DFT results

Na21Sr2O(CN2)11(NH2) (P1) by r2SCAN+rVV10 -> volume 13 Å³/atom
VW8In (I4/mmm) by r2SCAN -> formation energy 0.0 eV/atom
Mg9HgAl4Se16 (C2) by r2SCAN -> density 3.80 g/cm³, cohesive energy 3.58 eV/atom
LaGaF (R-3m) by r2SCAN+rVV10 -> formation energy -2.4 eV/atom
NaGdTiO4 (Pbcm) by PET-OMat corrected by r2SCAN, by classical dynamics -> activation energy of Na's diffusion with 2% of its sites empty, in dynamics under a potential corrected by DFT 0.49 eV
NaLaTi2O6 (Pmc21) by r2SCAN -> net magnetic moment 0.0 μB/atom
Nb3Ir3Pt2 (P42/n) by r2SCAN -> shear modulus 150 GPa, Young's modulus 384 GPa
RHO-type zeolite SiO2 (Im-3m) by r2SCAN -> formation energy -3.0 eV/atom; vs expt.: SiO2 (alpha quartz, P3121): formation enthalpy = -910.7 kJ/mol (single crystal, 298.15 K)